Computed values

HSEsol gives the (100) surface of Cu5Pt2Ge (Pbam) (5.2 Å thick film) (remark: doubtful) a density of states within about 0.2 eV of the Fermi energy of 0.268 states/eV per atom.

r²SCAN+SOC predicts that a (10-10) thin film of FeB2 (t ≈ 10 Å, outermost Fe atoms replaced with Mn) has a density of states within about 0.2 eV of the Fermi energy of 0.280 states/eV per atom, a maximum atom-resolved spin moment of 1.894 μ_B and a maximum absolute local orbital moment of 0.007 μ_B.

MGGAC gives the (101) surface of ScSnTe (P4/nmm) (11.1 Å film) (remark: doubtful) a density of states within about 0.2 eV of the Fermi energy of 0.228 states/eV per atom.

vdW-DF-C09 gives the (10-11) surface of La2Sr (P-3m1) (12.4 Å thick film) a density of states within about 0.2 eV of the Fermi energy of 1.506 states/eV per atom.

LDA gives CoTi2S4 (C2/m) a density of states within about 0.2 eV of the Fermi energy of 0.604 states/eV per atom.

PBEsol predicts that La6CSb2 (Fm-3m) has a density of states within about 0.2 eV of the Fermi energy of 1.266 states/eV per atom.

HISS gives a (100) thin film of CuAuYSi2 (t ≈ 10 Å, outermost Au atoms replaced with Pd) a density of states within about 0.2 eV of the Fermi energy of 0.227 states/eV per atom.

r²SCAN+D3(BJ) predicts that AgIn3 (P-6m2) has a density of states within about 0.2 eV of the Fermi energy of 0.416 states/eV per atom and a Fermi velocity averaged over the Fermi surface of 10.89 10⁵ m/s.

r²SCAN predicts that the (110) surface of AgPdSr2 (Fm-3m) (5.3 Å thick film) (remark: doubtful) has a density of states within about 0.2 eV of the Fermi energy of 0.547 states/eV per atom.

LDA predicts that Ag2Ca3Ge4 (C2/m) has a density of states within about 0.2 eV of the Fermi energy of 0.388 states/eV per atom.

HSE06 predicts that the (100) surface of Au4Cu5Zn (C2/m) (13.4 Å film) (remark: doubtful) has a density of states within about 0.2 eV of the Fermi energy of 0.238 states/eV per atom.

PBEsol gives Fe5Co3 (I4/mmm) a density of states within about 0.2 eV of the Fermi energy of 0.475 states/eV per atom, a DOS spin polarization near EF of -32.76 % and a maximum atom-resolved spin moment of 2.708 μ_B.

r²SCAN+rVV10 predicts that the (110) surface of TaNbMoMn (P4mm) (11.0 Å film) (remark: doubtful: the cells may be in different spin or electronic states, so their differences needn't come from the stated change) has a density of states within about 0.2 eV of the Fermi energy of 0.838 states/eV per atom.

PBEsol gives a (110) film of Ca4ZrPd5 (about 10 Å thick ({110} on the underlying cubic axes)) (remark: doubtful) a density of states within about 0.2 eV of the Fermi energy of 0.534 states/eV per atom.

vdW-DF3-opt1 predicts that Nb5VW4 (P4/mmm) has a density of states within about 0.2 eV of the Fermi energy of 0.861 states/eV per atom.

PBEsol predicts that the (11-20) surface of Ta4CN3 (P-6m2) (5.9 Å thick film) (remark: doubtful) has a density of states within about 0.2 eV of the Fermi energy of 0.561 states/eV per atom.

r²SCAN+SOC predicts that the (10-10) surface of Sn2HfMg (R-3m) (5.7 Å thick film) (remark: doubtful) has a density of states within about 0.2 eV of the Fermi energy of 0.509 states/eV per atom.

r²SCAN+SOC predicts that the (10-10) surface of Sn2ZnHf6 (P-62m) (13.2 Å thick film) has a density of states within about 0.2 eV of the Fermi energy of 0.932 states/eV per atom.

vdW-DF-cx predicts that the (10-10) surface of ZnYMg (P-62m) (6.4 Å thick film) has a density of states within about 0.2 eV of the Fermi energy of 1.087 states/eV per atom.

PBEsol gives a (100) thin film of AuNiPdTi (t ≈ 8 Å, outermost Au atoms replaced with Cu) a density of states within about 0.2 eV of the Fermi energy of 0.841 states/eV per atom, a DOS spin polarization near EF of 9.86 % and a maximum atom-resolved spin moment of 0.341 μ_B.

LDA gives the (11-20) surface of CoAu3Al6 (P3m1) (4.2 Å film) a density of states within about 0.2 eV of the Fermi energy of 0.516 states/eV per atom.

SOGGA gives a nanosheet of Sn2NbS6 (C2/m) (1L nanosheet) a density of states within about 0.2 eV of the Fermi energy of 0.205 states/eV per atom.

PBEsol gives the (001) surface of AlY (Cmcm) (8.8 Å thick film) a density of states within about 0.2 eV of the Fermi energy of 0.814 states/eV per atom.

r²SCAN gives the (10-10) surface of In3Se (R-3m) (6.8 Å thick film) a density of states within about 0.2 eV of the Fermi energy of 0.304 states/eV per atom.

LDA gives the (100) surface of LaCoIrGe2 (I-4m2) (8.2 Å film) a density of states within about 0.2 eV of the Fermi energy of 0.637 states/eV per atom.

r²SCAN+SOC predicts that the (100) surface of NbY4N5 (I4) (11.2 Å thick film) has a density of states within about 0.2 eV of the Fermi energy of 0.270 states/eV per atom.

mBEEF gives the (110) surface of InRu4Sc5 (P4/mmm) (9.1 Å thick film) a density of states within about 0.2 eV of the Fermi energy of 0.723 states/eV per atom.

LDA gives the (111) surface of RhIr3 (Pm-3m) (17.6 Å thick film) (remark: doubtful) a density of states within about 0.2 eV of the Fermi energy of 1.091 states/eV per atom.

optB88-vdW gives the (10-10) surface of Al3PdIr2Zr3 (P-62m) (12.3 Å thick film) a density of states within about 0.2 eV of the Fermi energy of 0.698 states/eV per atom.

r²SCAN gives Sc2Ca2Sb2P (I4/mmm) a density of states within about 0.2 eV of the Fermi energy of 0.626 states/eV per atom.

SOGGA predicts that Ge2Si5C (Cm) has a density of states within about 0.2 eV of the Fermi energy of 0.078 states/eV per atom.

r²SCAN gives the (100) surface of Au3Pd4Sc (I4/mmm) (4.1 Å thick film) (remark: doubtful) a density of states within about 0.2 eV of the Fermi energy of 0.323 states/eV per atom.